{"formula": "Re2AlSi", "sg": "P4mm", "xc": "r²SCAN", "net magnetization [μ_B/atom]": 0.0}
{"formula": "Ca2Cd2P2Te", "sg": "R-3m", "xc": "r2SCAN+rVV10", "net magnetization [μ_B/atom]": 0.0}
{"formula": "Cs2CaGeBr6", "sg": "Fm-3m", "xc": "r2SCAN+rVV10", "net magnetization [μ_B/atom]": 0.0}
{"formula": "Ta2B2O7(C2O4)", "sg": "Cm", "xc": "r2SCAN+rVV10", "net magnetization [μ_B/atom]": 0.0}
{"formula": "KAsH2", "sg": "P21", "xc": "r2SCAN+rVV10", "net magnetization [μ_B/atom]": 0.0}
{"formula": "PdPtSBr2", "sg": "Cm", "xc": "r2SCAN+rVV10", "net magnetization [μ_B/atom]": 0.0}
{"formula": "LiBaCl3", "sg": "P4/mbm", "xc": "HSE", "net magnetization [μ_B/atom]": 0.0}
{"formula": "CuScS2", "sg": "P3m1", "xc": "r2SCAN+D4", "net magnetization [μ_B/atom]": 0.0}
{"formula": "NaLa3I4", "sg": "P-3m1", "xc": "GGA-PBEsol", "net magnetization [μ_B/atom]": 0.0}
{"formula": "RbK2Bi", "sg": "Fm-3m", "xc": "r2SCAN+rVV10", "net magnetization [μ_B/atom]": 0.0}
{"formula": "AgErTe2", "sg": "P-421m", "xc": "r2SCAN+rVV10", "remark": "4f moments left out", "net magnetization [μ_B/atom]": 0.0}
{"formula": "Li4BaAl", "sg": "P-3m1", "xc": "r²SCAN", "net magnetization [μ_B/atom]": 0.0}
{"formula": "Na5Sb2H", "sg": "P4mm", "xc": "GGA-PBEsol", "net magnetization [μ_B/atom]": 0.0}
{"formula": "Sr3Pd2O5", "sg": "Immm", "xc": "r2SCAN+rVV10", "net magnetization [μ_B/atom]": 0.0}
{"formula": "HfTi3CN3", "sg": "Pm-3m", "xc": "r²SCAN", "net magnetization [μ_B/atom]": 0.0}
{"formula": "Ta2TcSbS6", "sg": "Amm2", "xc": "optB86b-vdW", "net magnetization [μ_B/atom]": 0.0}
{"formula": "ScHfTi2N4", "sg": "R3m", "xc": "r²SCAN", "net magnetization [μ_B/atom]": 0.0}
{"formula": "In2IBr", "sg": "Amm2", "xc": "r2SCAN+rVV10", "net magnetization [μ_B/atom]": 0.0}
{"formula": "Rb2LiAlH6", "sg": "P-3m1", "xc": "r2SCAN+rVV10", "net magnetization [μ_B/atom]": 0.0}
{"formula": "RbAuZn", "sg": "P4/nmm", "xc": "r²SCAN", "net magnetization [μ_B/atom]": 0.0}
{"formula": "Ta3Ir3ZnSb2", "sg": "Imm2", "xc": "r²SCAN", "net magnetization [μ_B/atom]": 0.0}
{"formula": "NbPdZn2", "sg": "Fm-3m", "xc": "DFT-LDA", "net magnetization [μ_B/atom]": 0.0}
{"formula": "Nb3Ga2", "sg": "P4/mbm", "xc": "r²SCAN", "net magnetization [μ_B/atom]": 0.0}
{"formula": "mercury(I) tungstate", "sg": "I222", "xc": "r2SCAN+D4", "net magnetization [μ_B/atom]": 0.0}